Computed values

crystal	space group	system	method	work function [eV]
intermetallic LaZnAl (100)	Pnma	11.5 Å film	r²SCAN+SOC	4.11
intermetallic SrMg$_{2}$Au (110)	Cmcm	16.4 Å film	hybrid DFT (HSE06)	3.41
ScWO4	Cmmm	(010) surface, 13.9 Å film	DFT (r2SCAN)	4.32
Y$_{5}$ZrN$_{6}$ (yttrium zirconium nitride)	C2/m	(010)-oriented surface, 5.1 Å film	DFT-PBEsol	2.40